First-principles data

r²SCAN predicts that a (0001) thin film of InZr₃ (approximately 10 Å thick) has a density of states N(E) averaged over approximately EF ± 0.2 eV of 1.435 states/eV per atom.